Simulation summary

VMo3Se7Te (space group P3m1) | mBEEF (remark: doubtful: it includes the strain energy of another functional's geometry) | heat of formation: -0.6 eV atom⁻¹